First-principles data

Task: estimate the r²SCAN result for NbMo in P4/nmm.
Answer: reflectance (λ = 450 nm) 62 %, reflectance (λ = 550 nm) 59 %, reflectance (λ = 633 nm) 61 % and reflectance (λ = 650 nm) 62 %

Q: What does r²SCAN give for Hf2V3Ir in R-3m?
A: The reflectance (λ = 450 nm) is 57 %, the reflectance (λ = 550 nm) is 64 %, the reflectance (λ = 633 nm) is 67 % and the reflectance (λ = 650 nm) is 67 %.